DFT results

boron-doped wurtzite Al0.75Sc0.25N (8.33% of cation sites), (0001) film, 0% biaxial strain, Al32Sc12B4N48 SQS cell, homogeneous polarization switching via the h-BN-like structure by r2SCAN+rVV10 (remark: not checked against measurements) => switching barrier 206.0 meV per formula unit, energy of the reversed state relative to the start, with the dopants left in place 10.4 meV per formula unit
Pca2₁ ZrO2, (111) film, εxx = εyy = +3%, lowest unconstrained switching pathway found, 32 f.u. switched by PBEsol (remark: not checked against measurements) => switching barrier 10.6 meV per formula unit
wurtzite Al0.67Sc0.33N with oxygen substituted on 12.5% of anion sites and a compensating cation-vacancy concentration of 4.17% of cation sites, stress-free, single Al30Sc16N42O6 special quasirandom structure, collective polarization reversal through the hexagonal-BN-like intermediate by r2SCAN+rVV10 (remark: not checked against measurements) => switching barrier 96.2 meV per formula unit, energy of the reversed state relative to the start, with the dopants left in place 21.6 meV per formula unit
yttrium-doped wurtzite Al0.67Sc0.33N (8.33% of cation sites), (0001) film, biaxial strain ε = +1%, one Al28Sc16Y4N48 quasirandom cell, lowest-lying unconstrained +P to −P path found, 48 f.u. by LDA (remark: not checked against measurements) => switching barrier 47.3 meV per formula unit
indium-doped wurtzite Al0.75Sc0.25N (4.17% of cation sites), σ = 0, Al34Sc12In2N48 SQS (one configuration), lowest path found for P reversal of 48 f.u., no constraint on the path by r2SCAN+rVV10 (remark: not checked against measurements) => switching barrier 76.2 meV per formula unit
wz-AlN with In on 16.7% of all cation sites, added plane by plane to adjacent (0001) layers, stress-free conditions, Al40In8N48 computational cell, concerted polarization reversal of the whole cell via the layered hexagonal geometry by HSE06 on r2SCAN+rVV10 geometries (remark: not checked against measurements) => switching barrier 319.8 meV per formula unit
polar o-HfO2 with 6.25% of the cations replaced by Si, (111) layer under equibiaxial strain of +2%, one Hf30Si2O64 special quasi-random cell, domain-wall-free polarization reversal through the tetragonal phase by LDA (remark: not checked against measurements; the polar phase is strongly distorted; the tetragonal structure is distorted) => switching barrier 19.3 meV per formula unit, energy of the reversed state relative to the start, with the dopants left in place 10.4 meV per formula unit, spontaneous polarization (half the charge switched along c) 39.0 μC/cm²
HfO2 in the polar orthorhombic Pca2_1 structure doped with Si at 6.25% of cation sites and containing uncompensated O vacancies at 1.56% of O sites, zero stress, one Hf30Si2O63 SQS supercell, coherent switching, oxygen moving across the cation planes, Pbcm pathway by LDA (remark: not checked against measurements) => switching barrier 177.2 meV per formula unit, energy of the reversed state relative to the start, with the dopants left in place 17.6 meV per formula unit, spontaneous polarization (half the charge switched along c) 78.0 μC/cm²
La-substituted polar orthorhombic Hf0.5Zr0.5O2 with La on 6.25% of cation sites and 1.56% of the O sites vacant to compensate it, (111) epitaxial film, biaxial strain of +1%, alloy modelled by one Hf15Zr15La2O63 SQS, spatially uniform switching where the spacer layers turn polar and the polar layers turn into spacers by PBEsol (remark: not checked against measurements) => switching barrier 39.7 meV per formula unit, energy of the reversed state relative to the start, with the dopants left in place 21.4 meV per formula unit, spontaneous polarization (half the charge switched along c) 43.4 μC/cm²
w-GaN with 50% Sc on the cation sublattice, ordered as complete columns parallel to c, zero stress, Ga24Sc24N48 supercell, lowest-energy unconstrained polarization switching path found for 48 formula units by HSE06 on r2SCAN+rVV10 geometries (remark: not checked against measurements) => switching barrier 69.0 meV per formula unit
Ba-substituted polar orthorhombic Hf0.5Zr0.5O2 with Ba on 3.12% of cation sites and 1.56% of the O sites vacant to compensate it, at zero stress, one Zr16Hf15BaO63 SQS realization, spatially uniform switching, roles of polar and spacer layers exchanged by r2SCAN+rVV10 (remark: not checked against measurements) => switching barrier 64.8 meV per formula unit, energy of the reversed state relative to the start, with the dopants left in place 27.7 meV per formula unit, spontaneous polarization (half the charge switched along c) 48.7 μC/cm²
wurtzite GaN with Zn on 16.7% of the cation sites and Nb on 8.33% of the cation sites, stress-free, one quasi-random Ga36Zn8Nb4N48 cell, lowest unconstrained path found for polarization reversal in 48 formula units by r2SCAN+rVV10 (remark: not checked against measurements) => switching barrier 108.0 meV per formula unit